Simulation summary

Compound & Space group & System & Theory & Remark & Result \\
\hline
InBa(0 1 0) surface & Cmcm & 12.4 Å film & DFT (PBEsol) & doubtful & DOS near E$_F$ (about ±0.2 eV) 0.543 states/eV per atom \\
Ru$_2$WSi(1 1 0) surface & P4/mmm & 4.0 Å film & DFT (PBEsol) & - & DOS near E$_F$ (about ±0.2 eV) 1.069 states/eV per atom \\
NbTa$_4$Ti$_2$ & P$\bar{1}$ & - & vdW-DF3-opt2 & - & DOS near E$_F$ (about ±0.2 eV) 1.447 states/eV per atom \\
TaNb2C2 & R-3m & (11-20) surface, 4.7 Å film & HSE06 hybrid DFT & - & DOS near E$_F$ (about ±0.2 eV) 0.535 states/eV per atom \\
NiSrGe$_2$(1 0 0) surface & Cmmm & 8.3 Å film & HSEsol & - & DOS near E$_F$ (about ±0.2 eV) 0.431 states/eV per atom \\
Ga$_2$Zr$_2$Hf(1 0 0) surface & P4/mbm & 10.8 Å film & optB88-vdW & - & DOS near E$_F$ (about ±0.2 eV) 1.265 states/eV per atom \\
AlZnMg$_3$(1 1 0) surface & C2/m & 16.7 Å film & HSE06 hybrid DFT & - & DOS near E$_F$ (about ±0.2 eV) 0.361 states/eV per atom \\
HfZr4C4N & I4/mmm & (110) surface, 9.3 Å film & HISS & - & DOS near E$_F$ (about ±0.2 eV) 0.119 states/eV per atom \\
ZnMo$_2$ & - & thin (10$\bar{1}$0)-oriented layer, about 12 Å thick ({211} on the underlying cubic axes), with Al for the outermost Mo & HSE06 hybrid DFT & - & DOS near E$_F$ (about ±0.2 eV) 0.248 states/eV per atom \\
ZrSc$_2$O & Cmmm & - & r²SCAN+D3(BJ)-ATM & - & DOS near E$_F$ (about ±0.2 eV) 0.872 states/eV per atom; average v$_F$ 3.038 10⁵ m/s \\
CrW & - & thin (001)-oriented layer, about 13 Å thick ({110} on the underlying cubic axes), with Mn for the outermost Cr & r2SCAN meta-GGA & doubtful & DOS near E$_F$ (about ±0.2 eV) 0.550 states/eV per atom; spin polarisation near the Fermi level -8.38 %; maximum atom-resolved spin moment 2.352 μ_B \\
Hf5Co4Zn & P4/mmm & (110) surface, 6.7 Å film & HISS & - & DOS near E$_F$ (about ±0.2 eV) 0.346 states/eV per atom; spin polarisation near the Fermi level 20.19 %; maximum atom-resolved spin moment 1.748 μ_B \\